DFT results

r²SCAN gives Mo$_{5}$Nb$_{3}$ (space group Cmmm) a density of states within about 0.2 eV of the Fermi energy of 0.525 states/eV per atom.

r2SCAN+D3(BJ) gives Sc$_{2}$O (space group P6$_{3}$mc) a density of states within about 0.2 eV of the Fermi energy of 0.879 states/eV per atom.

BEEF-vdW gives Al$_{2}$NiY (space group Cmcm) (remark: doubtful: the average over energy may be far from the value at the Fermi level itself, and can even change the other way) a density of states within about 0.2 eV of the Fermi energy of 0.477 states/eV per atom.

LDA gives Al$_{2}$Mo$_{3}$Ti$_{3}$ (space group Pmm2) a density of states within about 0.2 eV of the Fermi energy of 1.367 states/eV per atom.